Ba3Dy2O6(100) surface (space group I4/mmm, No. 139) by DFT-r2SCAN → surface energy 0.76 J m⁻²
Al4(P2S6)3 (space group C2), (001) surface by r²SCAN+rVV10 → surface energy 0.14 J m⁻²
Zr5GaSn3(0001) surface (space group P63/mcm, No. 193) by DFT-PBEsol → surface energy 1.82 J m⁻²
L11 PdPt(02-21) surface by r²SCAN+rVV10 → surface energy 2.22 J m⁻²
ScHf5N6 (space group C2/m), (10-1) surface by DFT-r2SCAN → surface energy 1.67 J m⁻²
Cu3Au4 (space group I4/mmm), (103) surface by DFT-r2SCAN → surface energy 1.19 J m⁻²
alpha-caesium molybdate(101) surface by DFT-r2SCAN → surface energy 0.22 J m⁻²
InNbO3(210) surface (space group Fd-3m, No. 227) by DFT-r2SCAN → surface energy 0.58 J m⁻²
Hf2Ge(103) surface (space group I4/mcm, No. 140) by DFT-PBEsol → surface energy 2.35 J m⁻²
CdSnGeAsP(01-2) surface (space group P1, No. 1) by DFT-r2SCAN → surface energy 0.50 J m⁻²
CuInSiSe4(100) surface (space group I-4, No. 82) by r²SCAN+rVV10 → surface energy 0.55 J m⁻²
Tb5SiSe5(010) surface (space group C2/m, No. 12) by r²SCAN+rVV10 → surface energy 0.74 J m⁻²
RbSbF5(11-2) surface (space group P1, No. 1) by r²SCAN+rVV10 → surface energy 0.22 J m⁻²
CuHgTe2(101) surface (space group I-42d, No. 122) by DFT-r2SCAN → surface energy 0.31 J m⁻²
TlHf5N4(0001) surface (space group R-3m, No. 166) by DFT-r2SCAN → surface energy 1.54 J m⁻²
Cu2CdGeSe2S2(110) surface (space group Pmn21, No. 31) by DFT-r2SCAN → surface energy 0.29 J m⁻²
PbTi2O6 (space group Pbcn), (010) surface by DFT-r2SCAN → surface energy 1.08 J m⁻²
NiAuSn2(10-10) surface (space group P-3m1, No. 164), no spin by DFT (LDA) → surface energy 1.10 J m⁻²
Ba4Mg(CN2)4F2 (space group P21/c), (010) surface by DFT-r2SCAN → surface energy 0.67 J m⁻²
MgSn2O3(001) surface (space group Pnma, No. 62) by DFT-r2SCAN → surface energy 0.45 J m⁻²
BaAs2O6(001) surface (space group C2/c, No. 15) by DFT-r2SCAN → surface energy 0.54 J m⁻²
defect chalcopyrite HgAl2Te4(101) surface by r²SCAN+rVV10 → surface energy 0.46 J m⁻²
double perovskite strontium nickel molybdate(101) surface (space group I4/m, No. 87) by r²SCAN+U → surface energy 1.19 J m⁻²
W5Si3-type Cr5Si3(112) surface by DFT-r2SCAN → surface energy 1.93 J m⁻²